DFT results

Calculations on the P-Ge pair (P_Si–Ge_Si) in quartz (silica) (P3221) (spin-1/2 center with charge 0 and roughly C1 symmetry) with r2SCAN on HSE06 geometries (remark: this charge is never the stable one) yield a net spin on all the Ge atoms of 0.49 electrons, a net spin on all the O atoms of 0.49 electrons, a net spin on all the P atoms of 0.01 electrons and a net spin on all the Si atoms of 0.01 electrons. Calculations on a H interstitial defect in tellurium-I with DD-RSH-CAM yield a distance from the H atom to its nearest neighbour, Te (charge +1) of 1.71 Å and a distance from the H atom to its nearest neighbour, Te (charge -1) of 1.89 Å. Calculations on a C atom (in CH3; bonded to 3 H, and to Si of the surface; 1.5 Å above the adsorbate-free surface's top heavy atom) of reacted GaMe3 (split into CH3Ga (on Ni and Si) and 2 × CH3 (on Si)) on clean (010)-oriented NiSi surface (Pnma convention, b shorter than a and c) (coverage 0.89 × 10¹⁴ cm⁻²) with PBEsol ΔSCF on r2SCAN+rVV10 geometries (remark: not checked against measurements; the thin slab distorts; the surface is metastable, as it has a lower form; other products may be lower) yield a core-level C 1s binding-energy shift (relative to C bonded to 3 H and Ga in gaseous GaMe3, after adding the adsorbate-free surface's work function) of -1.19 eV. Calculations on a C atom (bonded to 3 H and In; one of 3 alike) of intact adsorbed InMe3 on Al2O3 (amorphous, 7.2 surface OH per nm²) (coverage 0.90 × 10¹⁴ cm⁻²) with r2SCAN ΔSCF on r2SCAN+rVV10 geometries (remark: its lab check passed, but had no case like this; one small patch, and a learned potential made the glass; the surface is metastable, as it has a lower form; at best metastable, as a reacted form is lower; a bond of the surface opens) yield a core-level C 1s binding energy (from the vacuum level of the adsorbate-free surface, calibrated to one measured line) of 287.92 eV. With DFT (r2SCAN), we obtain for a Ga atom (bonded to 4 O; 3.67 Å from the defect) at interstitial H (charge -1; as H on metal; nearest metals Zn at 1.8 Å, In at 1.8 Å, Ga at 2.5 Å, Ga at 3.1 Å and In at 3.2 Å) in In-Ga-Zn oxide (amorphous, 2:2:1 metal atomic ratio) (remark: such values missed their lab check; a learned potential made the glass; usually not the lowest form at this charge) a quadrupole coupling C_Q of ⁷¹Ga of 13.6 MHz and a field-gradient asymmetry η of 0.86. Calculations on a vacancy on the N sublattice in θ-tantalum nitride (P-6m2) with DFT (PBEsol) (remark: a doubtful electronic state; not checked against measurements) yield a relaxation volume of -0.4 Å³, a slope of the formation energy with tensile biaxial strain in the (001) plane of 47 meV/% and a slope of the formation energy with tensile strain under uniaxial stress along [100] of 17 meV/%. With hybrid DFT (HSE06), we obtain for Sb incorporated on the N sublattice in beta-silicon nitride (N site type: 3 × Si at mean 1.74 Å, spin polarization 1 μB at q = -3 and 0 μB at q = -4) (remark: it has rearranged away from the named sites; one charge is never the lowest (negative U); an unsure charge correction; such values missed their lab check) a relaxation energy (charge -3, from the geometry of charge -4) of 0.84 eV, a Huang Rhys factor (charge -3, from the geometry of charge -4) of 34, an effective phonon energy (charge -3, along the -3/-4 configuration coordinate) of 19 meV, a relaxation energy (charge -4, from the geometry of charge -3) of 0.86 eV, a Huang Rhys factor (charge -4, from the geometry of charge -3) of 31 and an effective phonon energy (charge -4, along the -3/-4 configuration coordinate) of 22 meV. Calculations on C2H2* → CHC* + H* on the Si-terminated TaSi2(10-12) surface with optB88-vdW//rev-vdW-DF2 (remark: not checked against measurements) yield a reaction energy (each species adsorbed separately) of -0.07 eV. Calculations on SiClCH2CHCH2* → CH2CHCH2* + SiCl* on Si-terminated PtSi(011) (b < a < c) with optB88-vdW//rev-vdW-DF2 (remark: the same calculation in rev-vdW-DF2 missed its lab check; the barrier may be far too high, as the path may not begin at the reactant's lowest pose) yield an activation barrier from the adsorbed reactant of 0.59 eV. With HSE06+rVV10 on r2SCAN+rVV10 geometries, we obtain for one Pt atom on free-standing monolayer 1H-MoTe2 with two Te vacancies, one in each face and as close as they can be (remark: not checked against measurements; a trap on the path costs more to leave; leaving the opening costs more) a barrier to pass through the sheet from where it lands of 0.33 eV. Calculations on the gas-phase ion-pair formation e⁻ + BCl2(OtBu) → BCl(OtBu)⁺ + Cl⁻ + e⁻ with PBE0-D3(BJ)//ωB97X-D3(BJ) (remark: not checked against measurements) yield a thermochemical threshold energy at 0 K of 7.63 eV. Calculations on P adlayer on the Ru(0001) surface (surface cell area 1.02 nm²) with RPBE//rev-vdW-DF2 yield a mean formation energy per adsorbate (13.8 per nm², against PH3(g) and H2(g)) of -0.96 eV and a mean formation energy per adsorbate (15.7 per nm², against PH3(g) and H2(g)) of -0.74 eV. Calculations on the band of the bend of SiH bonded to two C and Si (the higher in wavenumber of 2 such; one mode per cell) at the reacting site before the step C2H2(g) → C2H2* (at the two atoms of one dimer (bare Si and bare Si)) on otherwise H-covered 3C-SiC(001)-2×1 (cell area 1.5 nm²) with r2SCAN+rVV10 (remark: not checked against measurements; less sure, as it couples to atoms that were held) yield an infrared intensity (per cell, field normal to the surface) of 0.0 km/mol. With DFT (r2SCAN), we obtain for a Ga atom (bonded to 4 O; 3.35 Å from the defect) at interstitial H (charge +1; as a hydroxyl; nearest metals Zn at 2.5 Å, Zn at 2.5 Å, Zn at 2.7 Å, Zn at 2.9 Å and Zn at 3.2 Å) in amorphous Ga-Zn oxide (Ga:Zn = 1:2) (remark: such values missed their lab check; a learned potential made the glass; includes a lasting rearrangement of the glass) a quadrupole coupling C_Q of ⁷¹Ga of -5.3 MHz and a field-gradient asymmetry η of 0.28. Calculations on the Σ7 (321)[-111] symmetric tilt grain boundary in bcc V with DFT (r2SCAN) yield a shortest V-V distance of 2.29 Å. Calculations on orthorhombic antipolar Hf0.5Zr0.5O2 (space group No. 61, Pbca) containing samarium on 6.25% of its cation sites and charge-balancing oxygen vacancies on 1.56% of its O sites (cell and ions relaxed to zero stress, single Hf15Zr15Sm2O63 SQS cell) with HSE06 on r2SCAN+rVV10 geometries (remark: not checked against measurements; 4f levels left out) yield a highest filled level relative to the polar Pca21 phase's (aligned at the anions) of -0.08 eV and a lowest empty level relative to the polar Pca21 phase's (aligned at the anions) of 0.07 eV.